Q: What does rev-vdW-DF2 give for the reaction Mo(CH2CHCH2)Cp(CO)2* → MoCp(CO)2* + CH2CHCH2* on Mo(110) precovered with 11.4 H per nm² (1.75 nm² cell) (remark: this method missed its lab check on clean surfaces' barriers; the path may rise further; only an estimate, as no saddle converged)?
A: The energy of the transition state relative to the gas-phase reactant is -3.14 eV.

Q: What does optB88-vdW//rev-vdW-DF2 give for the reaction NH3* → NH2* + H* on Ru(0001) precovered with 1.3 dmbd per nm² (1.59 nm² cell, dmbd: 2,3-dimethylbutadiene) (remark: the same calculation in rev-vdW-DF2 missed its lab check on clean surfaces' barriers; any barrier to entering the layer is left out)?
A: The energy of the transition state relative to the gas-phase reactant is 0.23 eV.